First-principles data

the Al5Co4Pd (101) surface [P4/mmm] (d_slab = 11.0 Å) was studied in GGA-PBEsol, where its γ_surf equals 2.79 J m⁻².
the Rh4Sc4Y5 (110) surface [I4/m] (d_slab = 8.3 Å) was studied in GGA-PBEsol, where its γ_surf equals 1.27 J m⁻².
Within GGA-PBEsol, the Nb10Ta (100) surface [C2/m] (d_slab = 16.2 Å) is found to have a γ_surf of 2.53 J m⁻².
Within HSE, the Cd2SeTe2Zn (010) surface [Cmc21] (d_slab = 7.6 Å) is found to have a γ_surf of 0.23 J m⁻².
Within r²SCAN, the Bi2NiPt (11-20) surface [P-3m1] (d_slab = 8.5 Å) is found to have a γ_surf of 0.74 J m⁻².
The (100) surface of Au6Cu3Ga2 [P-1] (9.1 Å film) was studied in HSE (remark: doubtful: it includes the strain energy of another functional's geometry), where its γ_surf equals 1.01 J m⁻².
the B2PSb (11-20) surface [R3m] (d_slab = 8.6 Å) was studied in PET-OMat-S (machine-learned potential), where its γ_surf equals 1.01 J m⁻².
Within r²SCAN, the AgCu2Ni (11-20) surface [R3m] (d_slab = 6.6 Å) (remark: doubtful: it includes the strain energy of another functional's geometry) is found to have a γ_surf of 1.39 J m⁻².
the AlGa2Ni2 (11-20) surface [P-3m1] (d_slab = 4.0 Å) was studied in HSE (remark: doubtful: it includes the strain energy of another functional's geometry), where its γ_surf equals 1.59 J m⁻².
Within SCAN+rVV10, the (010) surface of BaAuBiSe3 [P21/m] (6.4 Å film) (remark: doubtful: it includes the strain energy of another functional's geometry) is found to have a γ_surf of 0.53 J m⁻².
The (010) surface of AgBi2O3F [P21/m] (8.9 Å film) was studied in GGA-PBEsol, where its γ_surf equals 0.43 J m⁻².
the Ca4Se3 (11-20) surface [R-3m] (d_slab = 10.3 Å) was studied in PET-OMAD-S (machine-learned potential), where its γ_surf equals 0.67 J m⁻².